{"formula": "bare (010) surface of NiSi (space group Pnma, b < a and b < c)", "case": "surface Ni atom (bonded to H and 5 Si, and to Si of the adsorbate; 0.2 Å above the adsorbate-free surface's top heavy atom) beside intact adsorbed SiH2(NMe2)2, coverage 0.89 per nm²", "xc": "RPBE ΔSCF on r2SCAN+rVV10 geometries", "remark": "its lab check passed, but had no case like this; the thin slab distorts; the surface is metastable, as it has a lower form; its calibration, in a metal, may not carry over", "core-level Ni 2p3/2 binding energy (from the Fermi level, calibrated to one measured line) [eV]": 853.19}
{"formula": "bare NiAl(110) surface", "case": "surface Ni atom (bonded to 6 Al and 4 Ni, and to Al of the adsorbate; 0.2 Å below the adsorbate-free surface's top heavy atom; one of 2 alike) beside intact adsorbed AlEt3, coverage 1.08 per nm²", "xc": "PBEsol ΔSCF on r2SCAN+rVV10 geometries", "remark": "its lab check passed, but had no case like this", "core-level Ni 2p3/2 binding energy (from the Fermi level, calibrated to one measured line) [eV]": 852.62, "core-level Ni 2p3/2 binding-energy shift (relative to the substrate's own line) [eV]": -0.25}